{"compound": "Y6Zn5Al", "space_group": "Cmmm", "system": "(010) surface, 22.5 Å film", "method": "PBEsol", "E_surf [J/m2]": 1.16}
{"compound": "ZrTi2V6Mn3", "space_group": "Immm", "method": "vdW-DF", "average volume per atom [Å3/atom]": 14.4}
{"compound": "RhNbO4", "space_group": "P2/c", "system": "(001) face, 5.1 Å thick layer", "method": "r2SCAN+D3(BJ)", "ionization potential (IP) [eV]": 5.95}
{"compound": "WPt12", "space_group": "Im-3", "system": "(001) face, 7.4 Å thick layer", "method": "HSE06", "remark": "doubtful: it includes the strain energy of another functional's geometry", "E_surf [J/m2]": 1.83}
{"compound": "Cu2InSn", "space_group": "Pmmn", "system": "(100) face, 8.2 Å thick layer", "method": "LDA", "remark": "doubtful: it includes the strain energy of another functional's geometry", "E_surf [J/m2]": 1.31}
{"compound": "Ta6Mo", "space_group": "R-3m", "system": "tungsten at the tantalum position (W_Ta) (next to 3 Mo and 11 Ta), 1 of 24 replaced", "method": "r2SCAN+SOC", "remark": "doubtful: it includes the strain energy of another functional's geometry", "substitution energy E_sub [eV]": 0.05}
{"compound": "BaAg2SiSe2Te2", "space_group": "Fmm2", "system": "(110) face, 10.9 Å thick layer", "method": "rMS-RPBEl", "CBM depth below vacuum [eV]": 3.40}
{"compound": "Ca5Ir3S9O3", "space_group": "P-62m", "method": "PBEsol", "E_form [eV/atom]": -1.18}